{"compound": "Sb8S3", "space_group": "#166", "method": "r2SCAN+rVV10", "atomic volume [Å3/atom]": 27.9}
{"compound": "AuMn", "space_group": "#123", "method": "r2SCAN", "minimum anti-site pair energy [eV]": 1.28}
{"compound": "CrTa3Se6", "space_group": "P6322", "system": "(0001) surface", "method": "r2SCAN", "NH2 adsorption energy (r2SCAN) [eV]": -0.68}
{"compound": "Ti(SO3)2 (titanium(IV) sulfite)", "space_group": "#205", "system": "no spin", "method": "HSE06", "calculated E_g^dir [eV]": 3.30, "ρ_calc [g/cm³]": 2.79}
{"compound": "MgSrBaTeO6", "space_group": "#216", "method": "HSE06", "remark": "without LO-TO splitting", "highest phonon wavenumber at q = 0 (without LO–TO splitting) [cm-1]": 774}
{"compound": "Rh3Cr", "space_group": "#221", "method": "r2SCAN", "formation enthalpy [eV atom⁻¹]": -0.15}
{"compound": "IrNi3La2Ge4", "space_group": "#99", "method": "r2SCAN", "atomic volume [Å3/atom]": 17.6}
{"compound": "GaZnAu", "space_group": "#216", "method": "r2SCAN", "total magnetic moment per atom [μB/atom]": 0.00}